{"compound": "NbTaP2", "space_group": "Pmm2, no. 25", "system": "-0.8% [010] uniaxial strain", "method": "PBE", "remark": "doubtful", "mean Fermi velocity [10⁵ m/s]": 3.422}